Calculated properties

PBEsol predicts that zirconium on the ruthenium site at the prism-plane a-type edge dislocation in elemental ruthenium (Ru) (P6$_3$/mmc, #194) (b = 1/3⟨11-20⟩, line direction [0001], slip plane (1$\bar{1}$00), one defect per 8.5 Å of dislocation line) (remark: the same calculation in r2SCAN missed its lab check in other metals) has a segregation energy to the dislocation, sign chosen so that positive means attraction of 2.40 eV.
HSE06-D3(BJ)//r²SCAN+rVV10 predicts that the reaction O-H* + RuCp2 → O-Ru(C5H5)* + CpH (RuCp2 = bis(cyclopentadienyl)ruthenium) on amorphous WO3 with 4.1 OH per nm² (a model of tungsten's native oxide) (1.46 nm² cell) (remark: not checked against measurements; one patch of a glass that a learned potential made; other bonds change too) has a reaction energy from the separated reactants to the separated products of 0.71 eV and a reaction energy for desorption of the gaseous product of 0.69 eV.
PBEsol predicts that the band of the scissor of CH2 bonded to two C (mixed with the antisymmetric deformation of CH3 bonded to O; antisymmetric deformation of CH3 bonded to C; 2 modes per cell) at the reacting site after the step O-H* + Si(nPr)(OMe)3 → O-Si(nPr)(OMe)2* + MeOH on α-cristobalite SiO$_2$(101) surface with 4.9 single silanol groups per nm² (supercell cross-section 1.6 nm²) (remark: not checked against measurements; the product may have lower forms; rough, from few k-points) has an IR intensity per cell summed over both in-plane directions of 19 km/mol.
ωB97M-V//ωB97X-D3(BJ) gives the gas-phase ion-pair formation e⁻ + CuCp(PF3) → CuCp⁺ + PF3⁻ + e⁻ (remark: not checked against measurements) a thermodynamic threshold (T = 0 K) of 9.60 eV.
r2SCAN gives interstitial H near the interface of amorphous HfO2 on amorphous Al2O3 (1.9 Å into the amorphous Al2O3 from interface 2, bonded to 1 O at charge +1, bonded to 2 Hf at charge -1) (remark: one site in one model; the H stays a proton, with its electrons on the stack's own atoms; its depth differs with its charge; the same calculation in HSE06 missed its lab check) an effective correlation energy U (negative for negative-U behavior), charge state 0 of -2.02 eV.
rev-vdW-DF2 predicts that a single Au adatom on monolayer MoS$_2$ (no chemical reaction with the support) (remark: the same calculation in r2SCAN+rVV10 missed its lab check) has an energy released on adsorbing a free atom from vacuum (positive if exothermic) of 0.90 eV.
B3LYP-D4/C-PCM with no outer waters gives aqueous [Co(C2H4NO2)(H2O)4]⁺ (octahedral, quartet, ligand bound by 1 O on N and 1 carbonyl O, protonated at amide N; ligand, in any protonation state: acetohydroxamate) a highest harmonic vibrational frequency of 3831 cm⁻¹.
optB88-vdW//rev-vdW-DF2 gives the reaction I2* → 2 I* on W(110) (remark: the same calculation in rev-vdW-DF2 missed its lab check; no saddle, as the path falls straight to the products; a reactant or product has no intact minimum) a peak energy of the proposed reaction pathway with respect to the gaseous reactant of -4.40 eV.